First-principles data

| Compound | Symmetry | Theory | Remark | Result |
|---|---|---|---|---|
| zinc-blende AlAs | F-43m | DD-r2SCANH with spin-orbit coupling | - | excess of the least direct gap over the band gap by DD-r2SCANH 0.86 eV |
| LiGeSbSe₃ | P3m1 | r2SCAN+rVV10 | - | bulk modulus 45 GPa |
| Ca₅VO₆(1 3 1) surface | C2/m | r2SCAN+U | with the H2O split | adsorption energy of H2O on a metal or metalloid ion -1.16 eV; adsorption energy of H2O on a metal or metalloid ion less that of NH3 -0.48 eV |
| α-LiAlO₂ | - | HSE06+D3 | - | calculated band gap 8.91 eV |